Calculated properties

Crystal	Space group	Case	Method	Remark	Result
Cu-Ga-Al compound Cu$_7$GaAl$_4$	P$\bar{1}$	neutral Ga antisite on the Al site (next to 4 Al and 8 Cu), 24 atoms per supercell	r²SCAN	-	average outward displacement of the defect's nearest neighbors 0.005 Å; largest host-atom relaxation distance 0.021 Å
Ti$_4$NiGaN$_2$ (titanium nickel gallium nitride)	P$\bar{6}$m2	substitutional Ge on the Ga site, 1 in every 4 substituted	HSE	-	substitution energy -0.15 eV
Co4Pd3Mn2	C2/m	-	SevenNet-l3i5 (machine-learned potential)	-	V/N 13.1 Å³/atom
Cd$_2$Zn$_4$S$_2$Te$_3$Se	Cm	-	vdW-DF-C09	-	V/N 26.5 Å³/atom
Pd-Ag-Ga compound Pd$_6$AgGa$_2$	Fmmm	-	HSE	-	heat of formation -0.55 eV per atom
TbTlSe$_2$ (terbium thallium selenide)	R$\bar{3}$m	(11$\bar{2}$0) facet, 4.1 Å thick	GGA-PBEsol	-	mean nearest-neighbour distance 2.800 Å; slab thickness d between the centres of the outermost atoms 2.109 Å; minimum nearest-neighbour distance 2.706 Å
Al$_4$NPAs$_2$	Pmm2	substitutional C on the N site, 1 in every 4 substituted	r²SCAN	-	density of states N(E) averaged over approximately E$_F$ ± 0.4 eV 0.166 states/eV per atom
Mn-Fe-Al compound Mn$_2$FeAl	P4mm	substitutional Ni on the Mn site (next to 4 Al and 8 Mn), 1 in every 16 substituted	r²SCAN	doubtful	lattice constant a 2.684 Å; c 7.139 Å; ⟨d$_{NN}$⟩ (dopant site, 12-fold coordination) 2.629 Å; atomic volume change ΔΩ/Ω$_0$ -0.342 %